We ran DFT (LDA) on Ge incorporated on the Bi sublattice (site 2 of 2) in Bi3Se4 [R-3m, no. 166] (1-in-12 replacement) (remark: doubtful: it includes the strain energy of another functional's geometry) and found that its substitution energy E_sub is -0.1 eV.
We ran DFT (r2SCAN) on O incorporated on the S sublattice in CoSeS [P213, no. 198] (1-in-8 replacement) and found that its DOS within ~0.4 eV of E_F is 0.741 states/eV per atom.